VSTe [I212121, no. 24] by DFT (LDA) → formation energy per atom -0.31 eV atom⁻¹
Nb3Pd4Si4 [Immm, no. 71] by r2SCAN+rVV10 → formation energy per atom -0.59 eV atom⁻¹
ZrTeBrI [R3m, no. 160] by DFT (LDA) → formation energy per atom -0.83 eV atom⁻¹
FePdSe4 [R-3, no. 148] by hybrid DFT (HSE06) (remark: doubtful: it includes the strain energy of another functional's geometry) → formation energy per atom -0.18 eV atom⁻¹
ordered Mg0.5Zn0.5S [P3m1, no. 156] by RPA@r2SCAN → formation energy per atom -1.42 eV atom⁻¹
RuFe2AlC [P4/mmm, no. 123] by DFT-PBEsol → formation energy per atom -0.19 eV atom⁻¹
CuNi2VS4 [P-42m, no. 111] by DFT-PBEsol → formation energy per atom -0.63 eV atom⁻¹
HfPd8 [I4/mmm, no. 139] by SevenNet-0 (machine-learned potential) → formation energy per atom -0.47 eV atom⁻¹
Ag2FeCuSb2O8 [P-4, no. 81] by DFT (LDA) (remark: doubtful: it includes the strain energy of another functional's geometry) → formation energy per atom -0.83 eV atom⁻¹
LaNi [P63/mmc, no. 194] by DFT (r2SCAN) → formation energy per atom -0.24 eV atom⁻¹; vs observed: LaNi (CrB type, Cmcm): formation enthalpy -0.257 eV/atom
Co3Ni2Si5 [P4/mmm, no. 123] by hybrid DFT (HSE06) → formation energy per atom -0.31 eV atom⁻¹
GaAl3P3Sb [R3m] by DFT (LDA) → formation energy per atom -0.40 eV atom⁻¹
TiMo4Al [C2/m, no. 12] by DFT (r2SCAN) → formation energy per atom -0.15 eV atom⁻¹
D022 Ni3Al by RPA@PBEsol (remark: doubtful: it includes the strain energy of another functional's geometry) → formation energy per atom -0.37 eV atom⁻¹; vs observed: Ni3Al (L1_2, Pm-3m): formation enthalpy -36.6 kcal/mol
MnCdAl2 [I4/mmm, no. 139] by hybrid DFT (HSE06) (remark: doubtful: it includes the strain energy of another functional's geometry) → formation energy per atom 0.08 eV atom⁻¹
Ta2Al3Ti2 [R-3m, no. 166] by PET-OMat-S (machine-learned potential) → formation energy per atom -0.09 eV atom⁻¹
Hf3Co3GeSi2 [P-6, no. 174] by DFT (r2SCAN) → formation energy per atom -0.71 eV atom⁻¹
ZrTiO4 [C2/m] by DFT-PBEsol → formation energy per atom -3.27 eV atom⁻¹; vs observed: ZrTiO4 (Pbcn): formation enthalpy -2024.1 kJ/mol (298 K)
PbFe2Cl6 [P-31m] by DFT-PBEsol → formation energy per atom -0.84 eV atom⁻¹
SnSb3 [R-3m, no. 166] by SCAN+rVV10 → formation energy per atom 0.00 eV atom⁻¹
Hf4ZrBN4 [I4/m, no. 87] by SCAN+rVV10 → formation energy per atom -1.81 eV atom⁻¹
Ti3Ga2 [P4/mbm, no. 127] by DFT-PBEsol → formation energy per atom -0.42 eV atom⁻¹
LuCuO2 [R-3m, no. 166] by MACE-MPA-0 (machine-learned potential) → formation energy per atom -2.60 eV atom⁻¹
ZnBe4SeTe4 [Imm2] by DFT-PBEsol → formation energy per atom -0.41 eV atom⁻¹
Na3MnO4 [I-42m, no. 121] by DFT-PBEsol → formation energy per atom -1.64 eV atom⁻¹
RhFe7 [Fm-3m, no. 225] by hybrid DFT (HSE06) → formation energy per atom -0.05 eV atom⁻¹
ordered Ti0.8Zr0.2S2 [P-3m1, no. 164] by r2SCAN+D3(BJ) → formation energy per atom -1.61 eV atom⁻¹
Ga4AlBAs6 [P3m1, no. 156] by PET-OMat-S (machine-learned potential) → formation energy per atom -0.20 eV atom⁻¹
Zr6TiV3Ag2 [Cmmm] by SevenNet-l3i5 (machine-learned potential) → formation energy per atom 0.01 eV atom⁻¹
Ru2ZnGa [I4/mmm, no. 139] by DFT (r2SCAN) (remark: doubtful: it includes the strain energy of another functional's geometry) → formation energy per atom 0.01 eV atom⁻¹
PdPtB [Cm, no. 8] by DFT-PBEsol → formation energy per atom -0.29 eV atom⁻¹
Ta2CrTe6 [C2/m] by hybrid DFT (HSE06) (remark: doubtful: it includes the strain energy of another functional's geometry) → formation energy per atom -0.40 eV atom⁻¹